Computed values

At the r2SCAN ΔSCF level, a substitutional Nb impurity at the W site complexed with H in an interstitial position in 2H-tungsten disulfide (space group P63/mmc, no. 194) (2H polytype, at the measured lattice, charge 0, atom: Nb with 1 H at 1.90 Å and 6 S at 2.43 to 2.47 Å, part of the defect) (remark: such values missed their lab check, which had only other elements) shows a core-level Nb 3d binding-energy shift (relative to Nb on W's site at charge -1) of 0.81 eV, an initial-state part of the Nb 3d shift (relative to Nb on W's site at charge -1) of 0.77 eV and a final-state (screening) part of the Nb 3d shift (relative to Nb on W's site at charge -1) of 0.04 eV.